Calculated properties

## CeRb2S6U2 (C2/m)
r2SCAN+rVV10 results
number of 5f electrons per uranium atom in filled states: 3.0
centroid of the occupied U 5f PDOS (E_F = 0): -0.87 eV
number of 3p electrons per sulfur atom in filled states: 4.7
centroid of the occupied S 3p PDOS (E_F = 0): -3.43 eV

## YAuGeTe3 (Cmcm)
r2SCAN+rVV10 results
interband absorption onset energy: 0.64 eV
solar-weighted absorptance of an optically thick sample: 57 %
T_lum (film thickness 10 nm): 23 %
width of the photon-energy range with hyperbolic dispersion: 0.00 eV
average imaginary part of the interband relative permittivity (800–2500 nm): 2.9

## La10In3Te3 (P-62m)
r²SCAN results
cell volume per atom: 33.8 Å3/atom

## Ag3SiY2 (Fmmm)
r²SCAN results
closest Ag–Si contact distance: 2.52 Å
closest Y–Ag contact distance: 3.14 Å